First-principles data

* Ba3NiO4 [R-3c], -1.2% uniaxial strain along [11-20]: r²SCAN mean transverse strain 0.404 %
* 1T-NbSe2 [P-3m1], +1.5% uniaxial strain along [1-100]: rVV10 mean transverse strain -0.362 %
* Mg₂ZrN₂ [P-3m1, trigonal], -3% uniaxial strain parallel to [0001]: r²SCAN mean transverse strain 0.265 %
* Be4CdTe5 [I-4m2], +1.6% uniaxial strain along [001]: HSE06 mean transverse strain -0.484 %
* hcp Co, +2% uniaxial strain parallel to [1-100]: PBEsol mean transverse strain -0.533 %
* Mg₆NiPtPd₄ [I4/mmm, tetragonal], -0.8% uniaxial strain parallel to [001]: r²SCAN mean transverse strain 0.327 %
* rhombohedral LaFeO3 [R-3c], -1% uniaxial strain along [0001]: r²SCAN mean transverse strain 0.215 %
* SrCoO6Br [P312], +0.5% uniaxial strain along [0001]: r²SCAN mean transverse strain -0.087 %
* HfTiO4 [I41md], +2.4% uniaxial strain along [001]: HSE06 mean transverse strain -0.786 %
* NaAlAsH [P63mc], -2% uniaxial strain along [11-20]: r²SCAN mean transverse strain 0.535 %
* Zr2S [P63/mmc], +1.5% uniaxial strain along [0001]: r²SCAN mean transverse strain -0.430 %
* stannite-type Cu₂CdSnTe₄, +0.8% uniaxial strain parallel to [001]: r²SCAN mean transverse strain -0.296 %
* Sb₂Se₂Te [R3m, rhombohedral], +2.4% uniaxial strain parallel to [1-100]: r²SCAN+D3(BJ) mean transverse strain -0.764 %
* AlB₄N₅ [I-4m2, tetragonal], +1% uniaxial strain parallel to [110]: r²SCAN mean transverse strain -0.219 %
* KMg₄SbBi₂ [P4/mmm, tetragonal], +2.4% uniaxial strain parallel to [001]: HSE06 mean transverse strain -0.251 %
* Ta₃AlC₂ MAX phase, +0.5% uniaxial strain parallel to [1-100]: r²SCAN mean transverse strain -0.119 %
* greenockite (CdS), -1% uniaxial strain parallel to [1-100]: r²SCAN mean transverse strain 0.366 %
* wurtzite GaP [P63mc], -0.8% uniaxial strain along [11-20]: r²SCAN mean transverse strain 0.164 %
* PtPdNi₂Si₂ [P4mm, tetragonal], +1.6% uniaxial strain parallel to [001]: r²SCAN mean transverse strain -0.552 %
* YCuMnGe₂ [I-4m2, tetragonal], +0.75% uniaxial strain parallel to [110]: r²SCAN mean transverse strain -0.202 %
* rutile SnO₂, -1.5% uniaxial strain parallel to [110]: r²SCAN mean transverse strain 0.218 %
* Sr₂Li₂CoO₂S₂ [I4/mmm, tetragonal], +0.75% uniaxial strain parallel to [001]: PBEsol mean transverse strain -0.147 %
* La₃In₂Ga [P-3m1, trigonal], +1.5% uniaxial strain parallel to [11-20]: r²SCAN mean transverse strain -0.442 %
* ZrPtSe₂Te₂ [P3m1, trigonal], -0.75% uniaxial strain parallel to [11-20]: r²SCAN+D3(BJ) mean transverse strain 0.217 %